Relaxed structures from a DFT study of these cases:
- an N dangling bond (backed by two Si) with added H near the interface of SiO2 on Si3N4 (model 2)
- an N dangling bond (backed by two Si) near the interface of SiO2 on Si3N4 (model 2)

They can include metastable forms and reference structures, such as a clean host or a free molecule. Learned potentials proposed many of the starting structures, and made any amorphous part.

A periodic cell (H17N81O72Si94, charge +3, net moment 1 μB), relaxed in r2SCAN:
264
Lattice="11.3 0 0 0 11.3 0 -0.2279 0.9257 25.4412" pbc="T T T"
Si 1.502 0.649 0.118
O 9.869 2.156 0.126
O 3.086 3.395 0.119
O 10.456 9.248 0.113
H 2.399 9.144 0.657
N 7.296 5.268 0.82
O 10.678 6.566 0.815
H 7.587 9.123 0.85
Si 8.706 1.276 0.868
N 2.078 5.824 0.86
O 2.893 0.923 0.971
H 2.62 6.637 1.131
N 0.315 0.151 1.232
N 7.032 8.378 1.243
N 7.334 2.365 1.34
Si 0.206 9.696 1.27
Si 3.076 2.466 1.445
N 9.552 4.285 1.52
N 1.808 9.08 1.48
Si 7.443 6.759 1.684
Si 7.882 3.927 1.823
H 5.671 0.425 1.88
N 1.563 3.001 2.215
Si 1.735 4.812 2.194
Si 10.223 5.783 2.168
Si 5.99 1.78 2.366
N 9.199 0.848 2.502
N 4.478 2.72 2.473
N 5.936 6.688 2.479
Si 5.866 8.405 2.511
Si 10.793 0.184 2.749
N 8.788 6.554 2.79
N 10.792 9.763 2.825
N 4.293 8.89 2.91
N 0.366 5.536 3.046
H 5.437 5.996 3.007
Si 2.642 9.296 2.98
H 2.829 0.353 3.189
H 10.099 9.134 3.2
N 7.485 4.281 3.483
N 2.765 4.884 3.572
N 2.807 10.852 3.802
Si 1.106 2.437 3.871
Si 3.786 3.511 3.92
Si 8.434 1.206 3.994
N 6.781 1.741 3.951
N 0.242 0.948 4.109
N 6.45 8.914 4.096
Si 8.189 5.686 4.181
N 1.943 8.281 4.183
H 0.974 8.567 4.316
Si 1.233 5.07 4.49
N 2.66 2.4 4.593
Si 4.785 8.783 4.597
Si 6.683 3.323 4.692
N 0.352 3.626 4.899
N 9.136 2.472 5.098
N 5.047 3.764 5.064
N 9.567 5.455 5.226
N 7.018 6.418 5.211
N 4.24 7.194 5.178
N 8.825 11.273 5.196
Si 7.306 8.129 5.34
Si 2.578 7.418 5.501
N 8.989 8.237 5.527
Si 3.337 11.137 5.45
Si 10.114 3.852 5.64
Si 0.407 0.266 5.768
N 1.75 5.911 5.816
N 4.239 9.775 5.851
N 11.192 9.904 5.923
Si 9.454 9.84 5.958
Si 5.533 6.697 6.132
N 4.263 1.113 6.209
Si 2.819 2.025 6.246
N 1.96 0.491 6.337
Si 9.184 1.244 6.33
N 7.377 3.742 6.255
Si 9.576 6.8 6.393
N 6.235 8.215 6.709
Si 4.822 3.855 6.82
N 10.759 1.173 6.907
N 2.069 8.035 7.062
Si 0.527 8.82 7.147
N 3.169 3.478 7.162
N 11.015 7.224 7.177
Si 5.307 9.569 7.232
N 5.49 5.429 7.279
Si 1.267 6.464 7.341
N 10.185 3.812 7.435
Si 7.225 5.183 7.382
N 8.796 10.035 7.528
N 6.129 11.054 7.476
Si 5.022 1.054 7.723
N 8.194 1.42 7.69
N 8.59 6.176 7.662
N 5.629 2.656 7.809
Si 7.301 2.823 7.791
Si 10.85 2.361 8.144
H 9.176 9.408 8.229
Si 7.674 11.129 8.153
N 1.14 2.637 8.639
Si 2.361 3.802 8.631
Si 9.298 4.838 8.575
N 0.118 9.534 8.613
H -0.075 10.526 8.597
N 1.812 5.484 8.685
N 4.614 9.362 8.743
N 7.723 4.141 8.753
H 4.139 8.473 8.953
N 4.277 0.812 9.293
H 7.665 10.937 9.569
N 10.369 1.896 9.821
N 10.101 5.258 10.034
Si 4.494 10.521 9.974
Si 2.194 6.405 10.089
N 3.687 7.264 10.093
N 3.221 3.445 10.154
Si 0.026 8.841 10.164
Si 0.73 2.147 10.252
H 4.564 6.825 10.345
N 1.341 7.829 10.439
Si 3.582 1.783 10.541
N 9.749 8.122 10.593
H 7.074 8.436 10.567
N 1.959 1.149 10.81
N 3.069 10.07 10.93
Si 9.579 6.523 11.037
Si 2.884 8.407 11.138
N 7.829 1.576 11.2
N 0.223 10.189 11.161
N 5.747 10.712 11.169
N 0.714 3.519 11.253
Si 9.493 1.96 11.357
H 7.23 2.381 11.354
Si 8.266 8.716 11.364
N 8.606 10.371 11.437
Si 2.294 3.981 11.546
Si 10.692 4.472 11.504
N 2.205 5.634 11.638
O 8.02 6.296 11.579
Si 1.716 10.964 11.575
Si 7.271 11.37 11.754
Si 10.147 10.647 12.035
N 4.42 1.626 12.117
N 9.498 3.488 12.152
N 10.438 0.996 12.426
N 10.641 6.02 12.408
O 4.64 5.421 12.452
Si 5.094 11.375 12.614
N 3.204 7.89 12.731
O 7.032 3.946 12.932
Si 3.244 6.212 12.89
O 2.678 3.395 12.985
N 8.177 8.271 13.077
Si 7.787 6.619 13.212
N 1.551 11.223 13.31
H 3.548 8.541 13.422
N 6.631 11.424 13.393
Si 3.925 2.543 13.525
Si 8.56 3.845 13.508
Si 5.728 4.765 13.454
O 4.051 10.52 13.479
N 10.299 10.151 13.67
Si -0.054 11.59 13.842
N 8.937 5.506 13.994
O 6.426 6.169 13.984
Si 10.438 6.346 14.17
O 4.949 3.59 14.257
Si 9.148 9.093 14.288
Si 2.892 11.28 14.343
O 2.895 5.771 14.401
O 3.461 1.481 14.633
O 8.76 2.835 14.742
O 10.027 7.783 14.791
O 0.347 5.746 14.998
Si 6.9 11.036 15.059
O 8.14 9.952 15.247
O 0.059 0.918 15.291
Si 1.85 5.564 15.621
O 5.583 10.346 15.706
O 2.868 10.537 15.763
O 7.125 1.131 15.88
Si 8.269 2.231 16.198
O 1.87 4.053 16.178
Si 4.243 10.152 16.584
O 2.203 6.657 16.742
Si 10.961 0.882 16.875
O 9.414 1.351 16.939
O 4.052 8.599 16.946
O 7.812 3.54 17.056
O 3.038 2.018 17.329
Si 1.792 3.026 17.432
O 9.012 5.966 17.391
O 0.464 2.115 17.51
O 10.681 8.085 17.538
O 0.042 10.715 17.486
Si 2.971 7.689 17.736
O 4.335 11.078 17.896
Si 7.893 4.9 17.965
O 6.408 5.579 18.084
Si 10.109 6.766 18.31
O 1.799 8.7 18.345
Si 0.243 9.276 18.262
Si 3.762 1.157 18.482
O 0.09 5.852 18.733
O 3.953 6.803 18.714
O 1.819 3.868 18.8
O 4.955 2.083 19.057
Si 5.271 5.964 19.208
O 8.486 4.563 19.427
O 2.703 0.846 19.686
Si 0.841 4.778 19.703
O 9.396 7.286 19.677
O 10.843 9.47 19.736
O 4.708 4.588 19.858
O 8.776 2.112 20.111
Si 4.954 3.079 20.336
O 10.934 3.863 20.333
Si 9.331 3.636 20.437
O 6.046 6.752 20.41
Si 9.859 8.508 20.631
O 1.879 5.46 20.745
O 6.427 11.749 20.776
Si 7.476 1.674 20.983
O 6.434 2.945 21.015
Si 2.932 1.168 21.261
O 3.739 2.601 21.335
O 8.511 9.163 21.261
O 10.764 7.951 21.86
O 3.955 11.347 21.863
O 8.908 4.013 21.956
Si 5.901 6.512 22.01
O 1.514 1.138 22.059
Si 2.657 6.056 22.05
Si 5.544 11.304 22.102
O 4.277 6.271 22.213
O 2.103 7.568 22.166
O 8.16 1.306 22.422
O 6.075 9.831 22.376
Si 7.499 9.097 22.538
O 1.095 9.941 22.529
O 6.592 5.19 22.623
Si 0.808 8.368 22.649
O 6.872 7.605 22.783
Si 7.886 4.403 23.137
Si 0.78 11.409 23.092
O 2.128 5.069 23.23
O 5.862 0.906 23.446
O 10.469 11.549 23.374
Si 7.315 1.552 23.78
O 8.35 9.819 23.759
O 7.239 3.149 23.953
O 8.794 5.195 24.245
O 0.591 8.022 24.21
Si 9.341 10.951 24.418
O 1.02 2.84 24.558
Si 1.551 4.383 24.552
O 1.486 11.605 24.561
N 0.131 5.279 25.05
N 8.233 12.199 25.12
H 6.675 6.083 25.334
Si 9.853 4.676 25.375
Si 0.429 6.964 25.377

A periodic cell (H17N81O72Si94, charge +4), relaxed in r2SCAN:
264
Lattice="11.3 0 0 0 11.3 0 -0.2279 0.9257 25.4412" pbc="T T T"
Si 1.513 0.643 0.109
O 9.884 2.144 0.14
O 3.094 3.405 0.131
O 10.459 9.25 0.11
H 2.411 9.154 0.649
H 7.496 9.049 0.711
N 7.233 5.226 0.803
O 10.683 6.57 0.813
Si 8.709 1.264 0.861
N 2.076 5.837 0.864
O 2.905 0.914 0.97
H 2.679 6.617 1.091
N 0.334 0.149 1.236
N 6.996 8.343 1.23
N 7.339 2.346 1.347
Si 0.212 9.695 1.256
Si 3.097 2.456 1.438
N 9.552 4.272 1.518
N 1.819 9.08 1.471
Si 7.372 6.7 1.65
Si 7.866 3.933 1.789
H 5.674 0.41 1.902
Si 10.192 5.771 2.139
N 1.583 2.993 2.222
Si 1.735 4.798 2.168
Si 6.007 1.767 2.375
N 9.206 0.83 2.499
N 4.483 2.704 2.482
Si 5.881 8.428 2.529
N 5.925 6.722 2.563
Si 10.798 0.172 2.741
N 8.754 6.54 2.756
N 10.812 9.749 2.825
N 4.297 8.932 2.926
N 0.352 5.509 3.029
Si 2.633 9.292 2.971
H 5.386 6.043 3.067
H 2.915 0.348 3.176
H 10.082 9.138 3.158
N 7.484 4.275 3.476
N 2.76 4.873 3.557
N 2.825 10.86 3.804
Si 1.113 2.428 3.867
Si 3.8 3.505 3.917
Si 8.447 1.205 3.986
N 6.789 1.734 3.964
N 0.266 0.931 4.107
N 6.453 8.945 4.109
Si 8.178 5.686 4.163
N 1.939 8.286 4.178
H 0.957 8.543 4.284
Si 1.233 5.07 4.477
N 2.663 2.404 4.603
Si 4.791 8.797 4.614
Si 6.703 3.324 4.701
N 0.35 3.632 4.884
N 9.163 2.46 5.068
N 5.052 3.762 5.065
N 9.561 5.455 5.215
N 7.018 6.428 5.207
N 4.243 7.202 5.167
N 8.836 11.267 5.196
Si 7.313 8.136 5.342
Si 2.578 7.421 5.495
N 8.994 8.238 5.528
Si 3.34 11.137 5.47
Si 10.094 3.849 5.632
Si 0.408 0.264 5.775
N 1.751 5.913 5.8
N 4.234 9.777 5.875
N 11.198 9.904 5.931
Si 9.457 9.84 5.958
Si 5.535 6.696 6.13
N 4.263 1.111 6.231
N 1.966 0.494 6.342
Si 9.194 1.254 6.309
Si 2.822 2.037 6.254
N 7.364 3.767 6.267
Si 9.57 6.793 6.389
N 6.233 8.22 6.707
Si 4.841 3.863 6.82
N 10.765 1.177 6.91
N 2.073 8.03 7.06
Si 0.529 8.815 7.146
N 3.181 3.479 7.168
N 11.017 7.221 7.168
Si 5.314 9.565 7.247
N 5.478 5.446 7.289
Si 1.266 6.457 7.328
N 10.185 3.817 7.432
Si 7.22 5.18 7.38
N 8.797 10.025 7.534
N 6.127 11.052 7.508
Si 5.029 1.061 7.744
N 8.197 1.423 7.669
N 8.586 6.18 7.661
N 5.631 2.653 7.823
Si 7.308 2.835 7.771
Si 10.843 2.369 8.148
H 9.093 9.335 8.215
Si 7.692 11.139 8.156
N 1.138 2.64 8.643
Si 2.367 3.802 8.631
Si 9.295 4.848 8.588
N 0.132 9.535 8.616
H 11.191 10.518 8.583
N 1.822 5.484 8.669
N 7.724 4.14 8.754
N 4.625 9.355 8.763
H 4.129 8.473 8.957
N 4.277 0.809 9.31
H 7.682 10.956 9.576
N 10.366 1.906 9.835
N 10.107 5.258 10.037
Si 4.501 10.52 9.99
Si 2.203 6.41 10.061
N 3.704 7.259 10.1
N 3.222 3.446 10.153
Si 0.025 8.84 10.167
Si 0.728 2.158 10.258
H 4.601 6.836 10.303
N 1.373 7.849 10.399
Si 3.589 1.794 10.56
N 9.768 8.131 10.601
H 7.08 8.455 10.574
N 1.964 1.154 10.814
N 3.081 10.074 10.938
Si 9.636 6.529 11.076
Si 2.893 8.411 11.142
N 0.239 10.184 11.173
N 5.759 10.744 11.172
N 7.838 1.589 11.259
N 0.714 3.523 11.266
Si 9.498 2.006 11.381
H 7.231 2.385 11.436
Si 8.272 8.686 11.388
N 8.614 10.363 11.445
Si 2.299 3.983 11.548
Si 10.703 4.509 11.537
N 2.224 5.643 11.599
O 8.059 6.349 11.599
Si 1.727 10.966 11.583
Si 7.291 11.365 11.775
Si 10.158 10.655 12.025
N 4.426 1.646 12.129
N 9.51 3.517 12.19
N 10.456 1.005 12.424
O 4.604 5.398 12.431
N 10.716 6.041 12.377
Si 5.098 11.4 12.626
N 3.209 7.893 12.726
O 7.029 3.969 12.931
Si 3.236 6.213 12.895
O 2.668 3.398 12.987
N 8.167 8.287 13.102
Si 7.793 6.617 13.253
N 1.553 11.231 13.316
Si 5.72 4.785 13.441
H 3.534 8.538 13.432
N 6.638 11.405 13.405
Si 3.924 2.567 13.544
O 4.05 10.537 13.471
Si 8.553 3.9 13.554
N 10.282 10.192 13.677
O 6.367 6.217 13.932
Si -0.043 11.62 13.857
N 8.879 5.528 14.084
Si 10.418 6.308 14.121
O 4.945 3.613 14.261
Si 9.157 9.076 14.304
O 2.853 5.77 14.385
Si 2.9 11.289 14.358
O 3.463 1.491 14.636
O 8.745 2.816 14.73
O 10.093 7.795 14.731
O 0.311 5.706 14.989
Si 6.907 11.022 15.092
O 0.076 0.939 15.3
O 8.166 9.958 15.261
Si 1.809 5.552 15.617
O 5.586 10.322 15.706
O 2.874 10.531 15.761
O 7.116 1.129 15.882
Si 8.266 2.234 16.197
O 1.869 4.039 16.168
Si 4.244 10.133 16.594
O 2.18 6.651 16.726
Si 10.958 0.887 16.889
O 9.407 1.34 16.925
O 4.04 8.582 16.935
O 7.81 3.538 17.053
O 3.022 2.002 17.328
Si 1.787 3.025 17.434
O 9.005 5.969 17.395
O 0.451 2.122 17.525
O 10.669 8.089 17.531
O 0.042 10.714 17.475
Si 2.955 7.673 17.728
O 4.337 11.071 17.893
Si 7.887 4.902 17.961
O 6.398 5.574 18.073
Si 10.102 6.768 18.31
O 1.792 8.694 18.334
Si 0.237 9.273 18.257
Si 3.757 1.149 18.483
O 0.088 5.862 18.737
O 3.938 6.787 18.702
O 1.821 3.878 18.793
O 4.95 2.078 19.052
Si 5.262 5.956 19.198
O 8.476 4.558 19.424
O 2.703 0.833 19.688
Si 0.836 4.779 19.699
O 9.389 7.291 19.677
O 10.842 9.474 19.732
O 4.702 4.582 19.854
O 8.771 2.104 20.102
Si 4.951 3.074 20.331
O 10.93 3.857 20.318
Si 9.326 3.629 20.426
O 6.038 6.747 20.398
Si 9.855 8.513 20.627
O 1.874 5.45 20.751
O 6.42 11.745 20.778
Si 7.472 1.669 20.977
O 6.43 2.94 21.012
Si 2.932 1.165 21.261
O 3.737 2.598 21.331
O 8.513 9.177 21.262
O 8.911 4.001 21.948
O 10.763 7.954 21.855
O 3.95 11.346 21.874
Si 2.663 6.056 22.042
Si 5.905 6.507 21.999
O 1.512 1.142 22.061
Si 5.54 11.307 22.108
O 4.282 6.263 22.212
O 2.108 7.568 22.156
O 8.158 1.303 22.419
O 6.074 9.837 22.395
Si 7.497 9.097 22.534
O 1.1 9.939 22.524
O 6.603 5.189 22.617
Si 0.812 8.367 22.633
O 6.873 7.605 22.766
Si 7.898 4.404 23.131
Si 0.779 11.406 23.082
O 2.133 5.082 23.239
O 10.469 11.546 23.371
O 5.858 0.917 23.45
Si 7.314 1.558 23.774
O 8.348 9.808 23.768
O 7.255 3.155 23.962
O 8.829 5.183 24.23
O 0.598 8.017 24.199
Si 9.338 10.947 24.409
O 1.037 2.842 24.563
Si 1.562 4.387 24.551
O 1.484 11.597 24.558
N 0.147 5.273 25.079
N 8.233 12.195 25.115
Si 9.86 4.665 25.374
H 6.494 6.018 25.382
Si 0.429 6.967 25.366
